Crystal; Case; Functional; Remark; Intrinsic Ec from the steepest slope of the path (forward) [MV/cm]; Ec (intrinsic, max. path slope, backward) [MV/cm]
polar orthorhombic (Pca21) HfO2 with Be on 6.25% of the cation sites and compensating vacancies on 3.12% of the O sites; stress-free, one quasi-random Hf30Be2O62 cell, uniform polarization reversal with the polar and spacer layers swapping roles; r²SCAN; "the same calculation in r2SCAN+rVV10 missed its lab check; another path to the same state is lower; real films switch at far lower fields"; 20.6; 11.8
HfO2:(Lu,Nb) in the polar Pca2₁ phase, on 12.5% and 12.5% of cation sites respectively; zero stress, single Hf24Lu4Nb4O64 SQS, homogeneous polarization switching via the tetragonal phase; LDA; "the same calculation in r2SCAN+rVV10 missed its lab check; real films switch at far lower fields"; 14.5; 15.7
polar orthorhombic (Pca21) HfO2 with Mg on 3.12% of the cation sites and compensating vacancies on 1.56% of the O sites; biaxially strained (-2%) (111) film, single Hf31MgO63 SQS, coherent polarization reversal by exchange of the polar and nonpolar spacer layers; r2SCAN+rVV10; "this method missed its lab check; real films switch at far lower fields"; 13.9; 9.4
polar orthorhombic (Pca21) Hf0.5Zr0.5O2 with Ca on 6.25% of the cation sites and compensating vacancies on 3.12% of the O sites; zero stress, single Hf15Zr15Ca2O62 SQS, homogeneous polarization switching via Pbcm, O ions crossing the cation planes; r2SCAN+rVV10; "this method missed its lab check; real films switch at far lower fields"; 17.8; 17.9